Simulation summary

Crystal	Theory	VB1–VB2 splitting [eV]
double perovskite InO₆Sr₂Ta	r2SCAN meta-GGA	0.00